When a tetragonal P4mm BaTiO$_3$(001) ferroelectric capacitor with Pt(001) electrodes under short-circuit boundary conditions (17 cation planes thick, ending in TiO2, fcc Pt strained to fit the film, abrupt single-domain model, with Sn in place of all the outermost cations at its top interface, polarized toward the top interface, reached by spontaneous reversal from the opposite polarity) is calculated with RPBE on r²SCAN+rVV10 geometries (remark: the same calculation in HSE06 missed its lab check), the electron barrier (interface that the polarization points away from) is 0.38 eV, the electron barrier (interface that the polarization points toward) is 1.35 eV, the hole barrier (interface that the polarization points away from) is 1.55 eV and the hole barrier (interface that the polarization points toward) is 0.58 eV.
When Si-O bond breaking by H$_3$PO$_4$(aq) in SiO$_2$ modeled as a Si(OH)$_2$F-OSi(OH)$_3$ cluster (6 further explicit waters, etchant at 1 mol/L, associative path) is calculated with ωB97M-V/SMD//B3LYP-D4 (remark: this method missed its lab check), the electronic energy of the reactant complex relative to the separated reactants is -76.6 kJ/mol, the electronic energy of the first transition state relative to the separated reactants (Si-O forms) is -58.9 kJ/mol, the electronic energy of the first intermediate relative to the separated reactants (adduct) is -70.0 kJ/mol, the electronic energy of the second transition state relative to the separated reactants (H transfer) is -31.9 kJ/mol, the electronic energy of the second intermediate relative to the separated reactants (adduct) is -35.1 kJ/mol and the electronic energy of the third transition state relative to the separated reactants (Si-O breaks) is -34.3 kJ/mol.